Computed values

With LDA, we obtain for LiAgAuSn (No. 216) a D(E) averaged from about 0.2 eV below to about 0.2 eV above E$_{F}$ of 0.222 states/eV per atom.
With PBEsol, we obtain for ZrTi$_{4}$N$_{5}$ (No. 166) a D(E) averaged from about 0.2 eV below to about 0.2 eV above E$_{F}$ of 0.391 states/eV per atom.